| formula | case | functional | smallest WBI between Al and a bonded F atom | max Wiberg BO for Al–F bonds | lowest Al–OH2 Wiberg bond index | largest Al–O(water) Wiberg bond index |
|---|---|---|---|---|---|---|
| [AlF₃(H₂O)₃] in aqueous solution | geometry: octahedral, multiplicity: 1 | ωB97M-V/SMD//B3LYP-D4 with no outer waters | 0.47 | 0.49 | 0.29 | 0.32 |